Computed values

Formula	Functional	Remark	Activation energy (E$_{a}$) relative to the adsorbed reactant state [eV]
AlH$_{3}$I* → AlH$_{3}$* + I* on θ-CuAl$_{2}$(101) (Al/Cu-terminated)	rev-vdW-DF2	this method missed its lab check	0.16